{"formula": "methylated silica glass (SiCOH) with three Si atoms per methyl group (simulation cell Si30C10O55H30)", "case": "one triplet O2 molecule, at one cell's bottleneck, in a ring of 11 Si and 11 O atoms, centred 1.31 Å from the nearest atom of the undisturbed glass, closest contact O to H 2.35 Å", "xc": "rev-vdW-DF2 on r²SCAN+rVV10 geometries", "remark": "not checked against measurements; the glass is a bond-switching model; the search can miss sites where the gas takes an electron or reacts", "E_a for permeation (highest transition state on the easiest route through the glass vs. the free gas) [eV]": 0.49, "overall diffusion barrier along the optimal minimum-energy path (MEP) through the glass, referenced to the lowest-energy site [eV]": 0.71}
{"formula": "SiO2 glass", "case": "one He atom, at one cell's bottleneck, in a ring of 7 Si and 7 O atoms, centred 2.12 Å from the nearest atom of the undisturbed glass, closest contact He to O 2.35 Å", "xc": "r²SCAN on r²SCAN+rVV10 geometries", "remark": "not checked against measurements; a learned potential made the glass", "E_a for permeation (highest transition state on the easiest route through the glass vs. the free gas) [eV]": 0.23, "overall diffusion barrier along the optimal minimum-energy path (MEP) through the glass, referenced to the lowest-energy site [eV]": 0.24}
{"formula": "non-crystalline silicon oxycarbide containing 9 atom % C but no H (simulation cell Si42C10O64)", "case": "one CO molecule, at one cell's bottleneck, in a ring of 10 Si, 1 C and 9 O atoms, centred 2.35 Å from the nearest atom of the undisturbed glass, closest contact C to O 2.55 Å", "xc": "rev-vdW-DF2 on r²SCAN+rVV10 geometries", "remark": "not checked against measurements; the glass is a bond-switching model; for the intact gas, which may also react with the glass", "E_a for permeation (highest transition state on the easiest route through the glass vs. the free gas) [eV]": 0.64, "overall diffusion barrier along the optimal minimum-energy path (MEP) through the glass, referenced to the lowest-energy site [eV]": 0.98}
{"formula": "non-crystalline sp² BN", "case": "one H2 molecule, at one cell's bottleneck, in a ring of 8 B and 8 N atoms, centred 2.03 Å from the nearest atom of the undisturbed glass, closest contact H to B 2.16 Å", "xc": "r²SCAN+rVV10", "remark": "not checked against measurements; the glass is a bond-switching model; for the intact gas, which may also react with the glass", "E_a for permeation (highest transition state on the easiest route through the glass vs. the free gas) [eV]": 0.50, "overall diffusion barrier along the optimal minimum-energy path (MEP) through the glass, referenced to the lowest-energy site [eV]": 0.63, "zero-point vibrational energy correction to the permeation barrier height [eV]": 0.13}
{"formula": "amorphous AlN", "case": "one Kr atom, at one cell's bottleneck, in a ring of 6 Al and 6 N atoms, centred 1.61 Å from the nearest atom of the undisturbed glass, closest contact Kr to Al 2.47 Å", "xc": "PBE0-D3(BJ) on r²SCAN+rVV10 geometries", "remark": "not checked against measurements; a learned potential made the glass; bonds of the glass change; a lower path may be missing", "E_a for permeation (highest transition state on the easiest route through the glass vs. the free gas) [eV]": 8.67, "overall diffusion barrier along the optimal minimum-energy path (MEP) through the glass, referenced to the lowest-energy site [eV]": 5.84}
{"formula": "amorphous GeS2", "case": "one Ar atom, at one cell's bottleneck, centred 2.17 Å from the nearest atom of the undisturbed glass, closest contact Ar to S 3.23 Å", "xc": "rev-vdW-DF2 on r²SCAN+rVV10 geometries", "remark": "not checked against measurements; a learned potential made the glass; the top is approximate, as no saddle converged", "E_a for permeation (highest transition state on the easiest route through the glass vs. the free gas) [eV]": 0.60, "overall diffusion barrier along the optimal minimum-energy path (MEP) through the glass, referenced to the lowest-energy site [eV]": 0.65}
{"formula": "hydrogenated amorphous SiC with 42 atomic percent hydrogen (simulated as Si40C44H60)", "case": "one CO2 molecule, at one cell's bottleneck, in a ring of 9 Si and 9 C atoms, centred 1.19 Å from the nearest atom of the undisturbed glass, closest contact C to H 1.90 Å", "xc": "r²SCAN on r²SCAN+rVV10 geometries", "remark": "not checked against measurements; the glass is a bond-switching model; for the intact gas, which may also react with the glass", "E_a for permeation (highest transition state on the easiest route through the glass vs. the free gas) [eV]": 2.52, "overall diffusion barrier along the optimal minimum-energy path (MEP) through the glass, referenced to the lowest-energy site [eV]": 2.03}
{"formula": "Al2SiO5 glass", "case": "one H2O molecule, at one cell's bottleneck, in a ring of 3 Al, 4 Si and 7 O atoms, centred 1.45 Å from the nearest atom of the undisturbed glass, closest contact H to O 1.71 Å", "xc": "rev-vdW-DF2 on r²SCAN+rVV10 geometries", "remark": "not checked against measurements; a learned potential made the glass; for the intact gas, which may also react with the glass", "E_a for permeation (highest transition state on the easiest route through the glass vs. the free gas) [eV]": 1.19, "overall diffusion barrier along the optimal minimum-energy path (MEP) through the glass, referenced to the lowest-energy site [eV]": 2.03}